Calculated properties

When Ba2TiO4 (C2/m, monoclinic) (temperature: 300) is calculated with Boltzmann equation in PET-MAD, on a structure that the potential relaxed and DFT didn't, the relative coherence contribution to the lattice thermal conductivity at 300 K (BTE, machine-learned potential) is 27 %, the relative weight of the four-phonon channel in the scattering of phonons that carry heat, from MLIP-based Boltzmann transport at 300 K is 17 % and the phonon MFP at 50% of cumulative κL at 300 K from the Boltzmann transport equation with an MLIP is 3.8 nm.